DFT results

W2Fe3Si(10-10) slab (space group #194), 4.1-Å-thick slab by r²SCAN -> net spin moment 1.30 μB/atom
Mn3Co(100) slab (space group #139), 3.5-Å-thick slab by PBEsol -> net spin moment 3.19 μB/atom
K4NiO4 (space group #12) by PBEsol -> net spin moment 0.22 μB/atom
CrIr2Rh(100) slab (space group #119), 7.5-Å-thick slab by MS0 -> net spin moment 0.63 μB/atom
Sc2Fe3Al(10-10) slab (space group #194), 8.6-Å-thick slab by PBEsol -> net spin moment 0.75 μB/atom
AgCuAsO4 (space group I-4) by PBEsol -> net spin moment 0.13 μB/atom
MnCoSn4, slab model of the (100) surface, ≈10 Å thick, Sn → In substitution at the outermost Sn sites by PBEsol -> net spin moment 0.56 μB/atom
MnCoTe2 (space group #115) by LDA (remark: doubtful) -> net spin moment 0.54 μB/atom
Fe2PtNi(10-10) slab (space group #166), 5.3-Å-thick slab by r²SCAN -> net spin moment 1.86 μB/atom
FePtCu (space group Imm2), (100) surface, 4.0 Å film by AM05 -> net spin moment 1.18 μB/atom
Cu2CoGeO5 (space group #12) by PBEsol -> net spin moment 0.32 μB/atom
TiAgIn(100) slab (space group #12), 14.3-Å-thick slab by BEEF-vdW -> net spin moment 0.29 μB/atom
Ru3Co2Ni2(10-11) slab (space group #166), 8.9-Å-thick slab by BEEF-vdW -> net spin moment 0.67 μB/atom
Ti3Co2Cu (space group #164) by PBEsol -> net spin moment 0.14 μB/atom
CdCo2F6(11-20) slab (space group #162), 10.3-Å-thick slab by HSE06 -> net spin moment 0.67 μB/atom
LaCoPO, slab model of the (100) surface, ≈10 Å thick, La → Nd substitution at the outermost La sites by PBEsol -> net spin moment 0.30 μB/atom
CoNi4Cu3 (space group #1) by r²SCAN -> net spin moment 0.54 μB/atom
stannite Cu2FeSnS4(100) slab, 8.1-Å-thick slab by r²SCAN (remark: not the ground state) -> net spin moment 0.58 μB/atom
CrIr2(10-10) slab (space group #189), 12.4-Å-thick slab by TM -> net spin moment 0.27 μB/atom
Zr4VCN4(110) slab (space group #107), 9.0-Å-thick slab by PBEsol (remark: doubtful: the cells may be in different spin or electronic states, so their differences needn't come from the stated change) -> net spin moment 0.01 μB/atom
GdTlSe2 (space group #166) by PBEsol -> net spin moment 1.75 μB/atom
Mn2IrRh2PtGa2 (space group #115) by N12 -> net spin moment 1.11 μB/atom
SmZn2Al2(100) slab (space group #139), 8.3-Å-thick slab by PBEsol (remark: not the ground state) -> net spin moment 1.18 μB/atom
Nb2TiVO8 (space group #65) by r2SCAN+D3(BJ)-ATM -> net spin moment 0.24 μB/atom
BaTaRhO6(11-20) slab (space group #149), 10.5-Å-thick slab by LDA -> net spin moment 0.11 μB/atom
OsRuFe2P4 (space group #6) by HSE06 -> net spin moment 0.16 μB/atom
Co4PtAl5(110) slab (space group #123), 5.9-Å-thick slab by r²SCAN -> net spin moment 0.33 μB/atom
U2Ni2Sn(100) slab (space group #127), 10.0-Å-thick slab by BEEF-vdW -> net spin moment 0.50 μB/atom
HoTiGe (space group #129) by PBEsol+U -> net spin moment 1.30 μB/atom
TaRuCo2 (space group I4/mmm), (100) surface, 3.7 Å film by v2-sregTM -> net spin moment 0.58 μB/atom
Fe3Sn, slab model of the (10-10) surface, around 9 Å in thickness by HSE06 -> net spin moment 2.08 μB/atom
YMnPdSi2, slab model of the (100) surface, ≈8 Å thick, Mn → Re substitution at the outermost Mn sites by PBEsol -> net spin moment 0.10 μB/atom